Computed values

ordered Mg0.75Cd0.25Te [P-43m]
functional: PBEsol
hole mass (harmonic mean over directions): 0.340 m_e
shear modulus (Hill average): 12.05 GPa
Young's modulus (Hill average): 32.65 GPa
highest zone-centre vibration of the computed cell: 267.3 cm⁻¹
energy of mixing from CdTe and MgTe in the F-43m structure: 1.876 meV/atom
Poisson's ratio (Hill average): 0.355

mercury lead fluoride Hg3PbF8 [Pm-3m]
functional: LDA
hole mass (harmonic mean over directions): 2.337 m_e
shear modulus (Hill average): 23.03 GPa
Young's modulus (Hill average): 64.68 GPa
highest zone-centre vibration of the computed cell: 366.1 cm⁻¹
Poisson's ratio (Hill average): 0.404
longitudinal speed of sound in a polycrystal: 3.902 km/s

scandium yttrium gallium nitride ScYGaN3 [P3m1], on the lattice of ScInGaN3
functional: LDA
hole mass (harmonic mean over directions): 0.602 m_e

rhombohedral perovskite KNbO3, at 4 GPa
functional: WC
remark: doubtful
hole mass (harmonic mean over directions): 1.452 m_e

BeZnS2 [P3m1]
functional: GLLB-SC
hole mass (harmonic mean over directions): 0.596 m_e

cubic CdF2, at 3 GPa
functional: PBEsol
hole mass (harmonic mean over directions): 2.762 m_e

B1 ClLi, +3.6% biaxial strain in the (001) plane
functional: LDA
remark: doubtful
hole mass (harmonic mean over directions): 1.099 m_e

copper oxide Cu2O [Pn-3m], -1.5% biaxial strain in the (001) plane, other dimensions held
functional: PBEsol
hole mass (harmonic mean over directions): 0.315 m_e
energy relative to the unstrained cell: 5.308 meV/atom
mean in-plane stress, positive in tension: -4.263 GPa
measured: unstrained Cu2O (Pn-3m): hole mass 0.58 m_e (cyclotron resonance)

ordered Ga0.5Al0.5Sb [P-4m2], +2.4% biaxial strain in the (001) plane
functional: r2SCAN
hole mass (harmonic mean over directions): 0.107 m_e
energy relative to the unstrained cell: 8.712 meV/atom
mean in-plane stress, positive in tension: 1.960 GPa

rock salt MgS, -1% biaxial strain in the (001) plane
functional: PBE
hole mass (harmonic mean over directions): 0.500 m_e

indium aluminum oxide InAlO3 [R3m], -2.4% biaxial strain in the (0001) plane
functional: PBEsol
remark: doubtful
hole mass (harmonic mean over directions): 1.375 m_e

T2-Al2C2Mg [P-3m1], at 4 GPa
functional: PBEsol
hole mass (harmonic mean over directions): 0.611 m_e